First-principles data

- V4CuNi3 (Fmm2): r²SCAN mean atomic volume 11.8 Å³/atom
- BaPbHf2O6 (Imm2): HSE mean atomic volume 14.3 Å³/atom
- InAl2N3 (Imm2): PET-OMat-S (machine-learned potential) mean atomic volume 12.2 Å³/atom
- Li3PS2O2 (Fmm2): DFT-LDA (remark: doubtful: it relaxed to a cell whose proportions differ from the given one's by over 8%) mean atomic volume 13.1 Å³/atom
- Tl2SnF2Cl4 (C2/m): r2SCAN+rVV10 mean atomic volume 24.2 Å³/atom
- YLuBiSbO8 (C2): HSE mean atomic volume 12.5 Å³/atom
- HfTaGaC (P-3m1): r²SCAN mean atomic volume 15.1 Å³/atom
- Cs4TlCl5 (I4): MACE-MPA-0 (machine-learned potential) mean atomic volume 42.3 Å³/atom